Calculated properties

Task: estimate the r2SCAN+rVV10 result for vanadium(IV) sulfide (R3).
Answer: volume 18.3 Å³ per atom

Task: estimate the r²SCAN result for potassium plumbite (P-1).
Answer: density 4.68 g/cm³, energy above competing phases -9 meV/atom and cohesive energy 3.44 eV/atom

Q: What does RPBE give for the (0001) face of Ge40Sb7 (P31m)?
A: The adsorption energy of H by RPBE is -0.40 eV, the adsorption energy of OH by RPBE is -0.36 eV and the adsorption energy of H less that of OH by RPBE is -0.03 eV.

Task: estimate the a search for surface states (r2SCAN+rVV10) result for Ca2SbI (R-3m) (remark: may differ on a face or cut of like energy).
Answer: theoretical part of the gap that surface states fill 0.00 eV, theoretical reach of filled surface states into the gap 0.00 eV and theoretical reach of empty surface states into the gap 0.00 eV

Task: estimate the r2SCAN+U result for Lu6FeV5O24 (lutetium iron vanadium oxide) (I-4m2) (remark: the magnetic order is undecided).
Answer: net moment 0.08 μB per atom

Task: estimate the r²SCAN result for intermetallic Y2RhPt5 (P-3m1) (remark: the magnetic order is undecided).
Answer: net moment 0.04 μB per atom

Q: What does r2SCAN+rVV10 give for Mg2ScSbN4 (C2/c)?
A: The volume is 10.8 Å³ per atom.

Task: estimate the GGA-PBEsol result for BaSc2Se4 (barium scandium selenide) (Cmcm).
Answer: density 5.17 g/cm³ and energy above competing phases 34 meV/atom

Q: What does r²SCAN give for Ru4Si3 (ruthenium silicide) (Pnma)?
A: The root-mean-square Fermi velocity is 3.06 10⁵ m/s, the plasma frequency along a is 2.41 eV, the plasma frequency along b is 3.62 eV and the plasma frequency along c is 1.74 eV.

Task: estimate the r²SCAN result for the (100) surface of Ra3GaN3 (P4/mmm).
Answer: surface energy 0.40 J/m²

Q: What does r²SCAN give for VMnSi4 (vanadium manganese silicide) (P6422)?
A: The net moment is 0.00 μB per atom.

Task: estimate the r2SCAN+rVV10 result for Sn4As2Se (R-3m).
Answer: shear modulus 31 GPa and Young's modulus 78 GPa

Task: estimate the HSE result for RbKSi4O9 (P-1).
Answer: theoretical band gap 5.65 eV

Q: What does HSE give for n = 2 Ruddlesden–Popper Sr3Ti2O7?
A: The theoretical least direct gap is 3.76 eV, the theoretical band gap with spin-orbit coupling is 3.47 eV, the density is 5.09 g/cm³ and the energy above competing phases is -2 meV/atom.
Experiment gives it a band gap of 3.2 eV (layered perovskite).

Task: estimate the r2SCAN+rVV10 result for the (211) face of Cd14SiTe16 (I-42m).
Answer: surface energy 0.45 J/m²

Task: estimate the r2SCAN+rVV10 result for WFeGe (tungsten iron germanide) (F-43m).
Answer: shear modulus 121 GPa and Young's modulus 311 GPa